- bare Si₀.₅Ge₀.₅(100) in the p(2×2) buckled-dimer reconstruction, reaction Si3H8 → Si2H5* + SiH3*, 1.22 nm² cell: r2SCAN+rVV10 (remark: one random arrangement of the alloy) newly formed Si-Ge bond length in the product 2.38 angstrom, product-state Si-Si bond length (new bond) 2.34 angstrom